Computed values

We ran r2SCAN on Mn2AlGa [P4/mmm] and found that its magnetic moment is 1.4 μB/atom. We ran PBEsol on MnCo4In3 [R-3m] (+1.5% biaxial strain in the (0001) plane, other dimensions held) and found that its magnetic moment is 0.7 μB/atom.